Calculated properties

formula	system	method	remark	surface-normal component of the infrared intensity per cell [km/mol]
α-cristobalite SiO₂(101) surface with 4.9 single silanol groups per nm²	band of the umbrella of CH3 bonded to In (2 modes per cell) at the reacting site after the step Hf-O-H* + InMe3 → Hf-O-InMe2* + CH4 (earlier: HfCl4 binds at O-H and loses Cl as HCl, then H2O replaces the grafted group's Cl with OH, releasing HCl (three times)), computational cell 1.6 nm² in area	DFT (PBEsol)	not checked against measurements; noisy force constants; the product may have lower forms	0.7
otherwise H-covered Si(110)	band of the bend of SiH bonded to three Si (the higher in wavenumber of 2 such; 2 modes per cell) at the reacting site after the step Ge2H6(g) → GeH3* + GeH3* (at two bonded surface atoms (bare Ge and bare Ge)), 1.3 nm² cell	rev-vdW-DF2	not checked against measurements; the product may have lower forms	0.1